DFT results

crystal; space group; system; method; remark; E_surf [J m⁻²]
RuTaSi; P21/m; (010) surface plane, slab thickness = 5.6 Å; HISS+SOC; doubtful: it includes the strain energy of another functional's geometry; 3.18
RhCrAs; P-62m; (10-10) surface plane, slab thickness = 5.5 Å; PBEsol; not the ground state; 1.66
Ca6Mg2O; Fm-3m; (111) surface, 5.8 Å film; MACE-MPA-0 (machine-learned potential); -; 0.42
Y2MgF8; C2/m; (010) surface plane, slab thickness = 10.5 Å; HISS; doubtful: it includes the strain energy of another functional's geometry; 0.69
Sc3Se; I-4; (110) surface, 7.8 Å film; optB88-vdW; doubtful: it includes the strain energy of another functional's geometry; 1.16
KN3; R-3m; (11-20) surface plane, slab thickness = 10.3 Å; mBEEF; doubtful: it includes the strain energy of another functional's geometry; 0.21
stannite CuZn2InS4; I-42m; (100) surface, 13.6 Å film; MACE-MPA-0 (machine-learned potential); -; 0.90
PuRu2Si2; I4/mmm; (100) surface, 6.1 Å film; LDA; doubtful: it includes the strain energy of another functional's geometry; 2.42
YPdBC; P4/nmm; (100) surface, 9.3 Å film; r²SCAN+D3(BJ); -; 2.20
Ag3CsSe2; C2/m; (100) surface plane, slab thickness = 7.6 Å; LDA; doubtful: it includes the strain energy of another functional's geometry; 0.46
Zn2Cs2STe2; C2/m; (010) surface plane, slab thickness = 11.0 Å; OFR2; doubtful: it includes the strain energy of another functional's geometry; 0.27
Pd2YSi; P63/mmc; (11-20) surface plane, slab thickness = 10.6 Å; HSE06; doubtful: it includes the strain energy of another functional's geometry; 1.45
LaSc2Rh9; C2/m; (100) surface, 4.2 Å film; vdW-DF3-opt2; doubtful: it includes the strain energy of another functional's geometry; 2.15
In3Pd4Hf; I4/mmm; (100) surface plane, slab thickness = 4.6 Å; SevenNet-0 (machine-learned potential); -; 0.89
Al2CuSe4; I-42m; (101) surface plane, slab thickness = 19.1 Å; optB86b-vdW; doubtful: it includes the strain energy of another functional's geometry; 0.75
PtSTe; P21/m; (001) surface, 13.4 Å film; PBEsol; -; 0.90
Ga2InN2As; Imm2; (010) surface plane, slab thickness = 3.6 Å; vdW-DF3-opt2; -; 0.62
Heusler AlAu2Sc; -; (110) surface plane, slab thickness = 11.5 Å; LDA; doubtful: it includes the strain energy of another functional's geometry; 1.40
Co3Al4; R3m; (11-20) surface, 5.4 Å film; WC; doubtful: it includes the strain energy of another functional's geometry; 1.78
tetragonal Fe2B; I4/mcm; (101) surface, 6.4 Å film; PET-OMat-S (machine-learned potential); -; 2.74
Ag3Co4Ir; P3m1; (11-20) surface plane, slab thickness = 4.0 Å; HSE06; doubtful: it includes the strain energy of another functional's geometry; 1.45
Fe2Co; I4/mmm; (110) surface, 9.9 Å film; HSE06; doubtful: it includes the strain energy of another functional's geometry; 2.56
VNbTa3; C2/m; (100) surface plane, slab thickness = 19.8 Å; HSE06; doubtful: it includes the strain energy of another functional's geometry; 2.77
ordered TiIn0.8Ga0.2; P4/mmm; (110) surface plane, slab thickness = 4.1 Å; r2SCAN; -; 1.43
Hf2AgCu; P4mm; (110) surface, 14.1 Å film; MACE-MPA-0 (machine-learned potential); -; 1.56
Ba2CoN2; I4/mmm; (001) surface, 19.0 Å film; PBEsol; -; 0.46
Nb8V2Mo; C2/m; (100) surface, 22.6 Å film; HSEsol; doubtful: it includes the strain energy of another functional's geometry; 2.87
InPd2Mg3; P4/mmm; (110) surface plane, slab thickness = 8.7 Å; HSE06; doubtful: it includes the strain energy of another functional's geometry; 0.97
ordered Hg0.4Zn0.6S; Imm2; (010) surface plane, slab thickness = 9.9 Å; r2SCAN; -; 0.31
CuPdLa2Ge2; P-6m2; (11-20) surface plane, slab thickness = 6.4 Å; r2SCAN; -; 1.31
Zr5C4N; Immm; (010) surface plane, slab thickness = 9.3 Å; HSE06; doubtful: it includes the strain energy of another functional's geometry; 1.71
Cu2AgMg; I4/mmm; (100) surface plane, slab thickness = 5.8 Å; EAM (force field); -; 0.92